Calculated properties

compound & space group & case & method & computed HOMO-LUMO energy gap ΔE_HL [eV] \\
\hline
stannite Cu2CdSnTe4 & - & - & HSE06 & 0.686 \\
BiSbTe & Pnma & Si incorporated on the Sb sublattice (Si(Sb)), substitution level 1/8 & HSE06 & 0.000 \\